First-principles data

neutral hydrolysis of the Si–H bond of SiGe in aqueous media (cluster model: SiH(GeH3)2–H), in neat water with 3 additional explicit waters, direct route without adduct formation / DLPNO-CCSD(T)/CBS//B3LYP-D4 plus ωB97M-V/SMD solvation (remark: this method missed its lab check) / largest free energy barrier at 25 °C measured from the reactants or any preceding minimum: 148.3 kJ/mol / log₁₀(k_TST/s⁻¹) per bond (pure H₂O, 25 °C): -13.2
3C-gallium monophosphide, gallium vacancy, lowest-energy configuration for each charge state / r²SCAN (remark: not checked against measurements) / relaxation volume for q = -2, EF at the VBM: -11.0 Å³ / relaxation volume for q = -2, EF at the CBM: -4.8 Å³ / linear strain dependence of the formation energy under in-plane biaxial tension on (001), defect charge -2, Fermi level pinned at the valence band edge: 69 meV/% / lowest slope of formation energy vs. tensile strain among defect orientations, uniaxial stress along [110], charge -2, Fermi level at the valence band maximum: 12 meV/% / formation energy change per unit tensile strain under [110] uniaxial stress, highest value over orientations, q = -2, EF at the valence band maximum: 56 meV/%
electron-induced loss of a singly charged hydrogen cation from gas-phase Si2H5Cl leaving neutral SiH2ClSiH2 and 2 free electrons, parent molecule: chlorodisilane / CCSD(T)//ωB97X-D3(BJ) (remark: not checked against measurements) / minimum energy thermochemically required for the reaction at 0 K: 17.36 eV
lone bismuth atom on a free-standing one-layer 1T-TiS2 membrane with two S vacancies, one in each face and as near each other as possible / RPBE on r2SCAN+rVV10 geometries (remark: not checked against measurements; the empty opening is metastable; assumes that the spin changes freely) / penetration barrier through the sheet from the landing site: 1.56 eV
Si(001)-(2×1)-H surface, reaction SnH4(g) + H* → SnH3* + H2(g) (exchange with a surface group; the two bonds swap partners) at a surface Ge atom next to Si, periodic surface cell, 2.36 nm² / transition-state theory on ωB97M-V//r2SCAN+rVV10 with a CCSD(T) cluster correction (remark: not checked against measurements) / common logarithm of the barrier-crossing frequency per free site, in s⁻¹, from the gas at 1 Torr and 400 °C: -11.8 / common logarithm of the barrier-crossing frequency per free site, in s⁻¹, from the gas at 1 Torr and 600 °C: -8.3 / common logarithm of the barrier-crossing frequency per free site, in s⁻¹, from the gas at 1 Torr and 800 °C: -6.1 / common logarithm of the barrier-crossing frequency per free site, in s⁻¹, from the gas at 1 Torr and 1000 °C: -4.5 / common logarithm of the rate constant in s⁻¹ for the adsorbed reactant to cross the barrier at 400 °C: -4.1 / common logarithm of the rate constant in s⁻¹ for the adsorbed reactant to cross the barrier at 600 °C: -0.3
polar orthorhombic (space group No. 29) Hf0.5Zr0.5O2 co-substituted with Al (12.5% of cation sites) and Si (6.25% of cation sites) plus compensating O-site vacancies (3.12% of O sites), fully relaxed, single Hf13Zr13Al4Si2O62 SQS / r²SCAN (remark: not checked against measurements; the polar phase is strongly distorted) / direction-averaged optical permittivity: 4.54
amorphous In-Ga-Zn oxide (In:Ga:Zn = 3:1:1), In atom (bonded to 6 O; 3.91 Å from the defect) at interstitial H (charge -1; as H on metal; nearest metals In at 1.9 Å, In at 2.1 Å, In at 2.9 Å, In at 3.2 Å and In at 3.7 Å) / r²SCAN (remark: not checked against measurements; a learned potential made the glass; usually not the lowest form at this charge; includes a lasting rearrangement of the glass; without the cell's charged background, about 0.2 eV higher per unit of positive charge; with the core hole its sign may differ) / In 1s XPS binding energy shift (initial-state approximation) referenced to the mean of all In sites in the defect-free film: -0.13 eV / initial-state In 1s core-level binding energy shift relative to the same atom in the defect-free structure: -0.42 eV
interstitial H in amorphous In-Zn oxide (In:Zn = 1:1) / HSE06 (relaxed in HSE06) (remark: a learned potential made the glass; not checked against measurements; only 6 of 28 sites gave a value; in r2SCAN it would probably ionise first at some sites; a larger cell would probably lower r2SCAN's barrier at most sites) / standard deviation over sites of the lowest single-hop barrier, charge -1, from H on metal to a hydroxyl: 0.20 eV
hydroxylated α-Al2O3(0001), with 15.3 bridging OH per nm², F atom (in F5Mo; bonded to Mo) of the adsorbed product of the step O-H* + MoF6 → O-MoF5* + HF, coverage 0.73 per nm² / r2SCAN ΔSCF on r2SCAN+rVV10 geometries (remark: not checked against measurements; the product may have lower forms; less sure, as electrons probably drifted into a level that the hole pulls down; a charge-transfer final state, so the main line may lie higher) / ΔEB(F 1s) relative to Mo-bonded F in MoF6 gas: -4.44 eV / final-state relaxation contribution to the F 1s chemical shift from fluorine bonded to molybdenum in the free MoF6 molecule: -1.19 eV
surface step cyclo[CH(SiCl2)CHCHCHCH]* → (Cp)* + SiCl2* on the Si-terminated C54-TiSi2(111) surface / optB88-vdW//rev-vdW-DF2 (remark: not checked against measurements; the surface itself rearranges) / reaction energy for separately adsorbed reactants and products: -0.11 eV
Mg-doped GaAs (F-43m, 6.9×10²⁰ cm⁻³, 3.12% of Ga sites substituted), neutral dopants in a periodic supercell, undoped r2SCAN lattice parameters, without SOC / LAK on r2SCAN geometries (remark: not checked against measurements) / ratio of doped to pristine band group velocity at the Fermi level, with supercell folding corrected for: 0.96 / unfolded spectral weight at the Fermi level: 95 % / Mg band character at EF: 0.6 % / contribution of the replaced host atom to the band at the Fermi surface before doping: 0.9 %
step TiI2* + H* → TiI* + HI* on Al3Ti(110) with Al termination / r2SCAN+rVV10//rev-vdW-DF2 (remark: this method puts whole depositions too far uphill) / reaction energy for separately adsorbed reactants and products: 2.06 eV
intermetallic Zr3Cu2Zn (Fd-3m, #227), cell and coordinates from the r²SCAN meta-GGA / r2SCAN+SOC + Boltzmann transport with a constant mean free path (remark: the same calculation in r2SCAN missed its lab check) / normal Hall coefficient at 295 K (low field, negative for n-type conduction): -1.67 ×10⁻¹⁰ m³/C
gas-phase reaction Hf(OMe)4(SMe2) → Hf(OMe)4 + Me2S / ωB97M-V//PBE0-D3(BJ) (remark: not checked against measurements) / BDE at 298 K: 41.8 kJ/mol / reaction Gibbs free energy at 298 K and 1 bar: -2 kJ/mol / reaction Gibbs free energy at 500 K and 1 bar: -33 kJ/mol / reaction Gibbs free energy at 700 K and 1 bar: -64 kJ/mol
amorphous In-Ga-Zn oxide (In:Ga:Zn = 2:1:2), O atom (bonded to 1 In and 2 Zn; 2.31 Å from the defect) at interstitial H (charge +1; as a hydroxyl; nearest metals Zn at 2.5 Å, Zn at 2.6 Å, In at 2.8 Å, Zn at 2.9 Å and Zn at 3.0 Å) / HSE06 on r2SCAN geometries (remark: such values missed their lab check; a learned potential made the glass) / NQCC C_Q for ¹⁷O: 3.25 MHz
dissociative attachment (e + OsF → Os + F⁻, gas phase) / r2SCAN-D4//ωB97X-D3(BJ) (remark: not checked against measurements; includes a large, rough spin-orbit shift) / minimum energy thermochemically required for the reaction at 0 K: 1.53 eV
wurtzite GaN (P63mc), Pd on Ga's site, net spin 3 μB at charge 0 and 2 μB at charge -1 / DD-r2SCAN (remark: such values missed their lab check) / vertical emission energy for radiative electron capture at charge state 0: 0.94 eV / vertical excitation energy from the defect level to the CBM, initial charge state -1: 1.91 eV / vertical luminescence energy for valence-band hole capture, initial defect charge -1: 1.78 eV / E_opt (vertical), hole photoionization to the valence band from charge 0: 2.75 eV
non-crystalline In–Ga–Zn oxide with [In]:[Ga]:[Zn] = 1:4:1, Zn atom (bonded to 5 O at 1.91 to 2.41 Å), pristine structure from quench run 1 / r2SCAN with semicore states (remark: such values missed their lab check; a learned potential made the glass; the sign means little, as η is near 1) / ⁶⁷Zn quadrupolar coupling constant C_Q: -25.2 MHz
non-crystalline In–Ga–Zn oxide with [In]:[Ga]:[Zn] = 4:2:3, Zn atom (neighbours O at 1.92, 1.99 and 2.00 Å; H at 1.58 Å; nearest metal In at 3.02 Å; 1.58 Å from the defect) at an O vacancy holding one H (charge -1; as H on metal; the missing O was bonded to 1 In, 1 Ga and 2 Zn; nearest metals Zn at 1.6 Å, In at 2.0 Å, In at 2.2 Å, Zn at 2.3 Å and Ga at 3.0 Å) / LAK on r2SCAN geometries (remark: such values missed their lab check; a learned potential made the glass; it may ionize in a larger cell; metals trap two of the electrons, and in HSE06 such forms are almost never as stable as charge +1) / ⁶⁷Zn quadrupolar coupling constant C_Q: -20.3 MHz / asymmetry parameter η of the electric field gradient tensor: 0.56
the aqueous cleavage of the Ge-O bond of Ge(OH)3-OGe(OH)3 (a cluster model of GeO2) by acid hydrolysis with H3O⁺, 3 further explicit waters, etchant at 1 mol/L, associative path / ωB97M-V/C-PCM//B3LYP-D4 (remark: this method missed its lab check; probably too high, as the hydronium must stay beside the bond) / Gibbs energy change ΔG for forming the prereaction complex from the separated reactants at 25 °C: 40.8 kJ/mol / free-energy difference at 25 °C (first intermediate, an adduct, minus separated reactants): 66.8 kJ/mol / free energy of intermediate 2 (an adduct) with respect to the isolated reactants at 25 °C: 50.7 kJ/mol / free energy of the H-transfer transition state TS3 relative to the isolated reactants at 25 °C: 61.0 kJ/mol / relative Gibbs energy of intermediate 3 (adduct, 25 °C, separated reactants = 0): 57.8 kJ/mol / ΔG(isolated reactants → Ge–O cleavage TS4) at 25 °C: 49.5 kJ/mol
InGaZnO4 (amorphous), Ga atom (bonded to 5 O; 3.43 Å from the defect) at interstitial H (charge -1; as H on metal; nearest metals Zn at 1.7 Å, In at 1.8 Å, Ga at 2.9 Å, Zn at 3.0 Å and In at 3.2 Å) / r²SCAN (remark: not checked against measurements; a learned potential made the glass; usually not the lowest form at this charge; includes a lasting rearrangement of the glass; without the cell's charged background, about 0.2 eV higher per unit of positive charge; with the core hole its sign may differ) / Ga 1s XPS binding energy shift (initial-state approximation) referenced to the mean of all Ga sites in the defect-free film: 0.34 eV / initial-state Ga 1s core-level binding energy shift relative to the same atom in the defect-free structure: 0.03 eV
bare (110) face of tungsten, 1,3-diisopropylimidazol-2-ylidene adsorbed, simulation cell cross-section 1.13 nm² / RPBE//r2SCAN+rVV10 (remark: not checked against measurements) / molecular adsorption energy, E(surface + molecule) − E(surface) − E(molecule): -1.19 eV
bare (110) face of molybdenum, reaction Mo(PhEt)2 → Mo(PhEt)* + PhEt* (Mo(PhEt)2 = bis(ethylbenzene)molybdenum) at a full inhibitor layer of butylphosphonic acid (bound by BuPO3H2 → PC4H10O3* + ½ H2; 5.9 per nm²), less one molecule per cell,, simulation cell cross-section 1.54 nm² / optB88-vdW//r2SCAN+rVV10 (remark: not checked against measurements; a structure isn't fully relaxed; a surface atom is drawn up, over an unknown barrier; from a constrained structure, not a true saddle; its electronic state is in doubt; the inhibitors move aside, over an unknown barrier; the reference layer relaxed to a lower form) / apparent barrier (transition state vs. separated reactants): 7.92 eV / surface reaction barrier starting from the adsorbed state: 8.68 eV / inhibitor-induced shift in transition-state energy (inhibited minus uninhibited surface, each at its best site): 10.85 eV
h-boron nitride, carbon on the nitrogen site, at the measured lattice, charge 0, spin 1/2, about D3h symmetry, nucleus: N with 3 B at 1.44 to 1.45 Å, 4.35 Å from the atom with the most spin, mean of 3 alike / r2SCAN on HSE06 geometries / CQ(¹⁴N): 0.06 MHz / integrated spin magnetization in the atom's Voronoi volume: 0.009 electrons